Computed values

HSE06 ΔSCF on r2SCAN geometries predicts that a substitutional zirconium impurity at the gallium site adjacent to a substitutional aluminum impurity at the gallium site in beta-gallia (C2/m) (charge +1, on the Ga site with 6 O at 1.94 to 2.07 Å, atom: Zr with 6 O at 2.02 to 2.20 Å, part of the defect) (remark: such values missed their lab check, which had only other elements) has a core-level Zr 3d binding-energy shift (relative to Zr on Ga's site at charge +1) of 0.02 eV.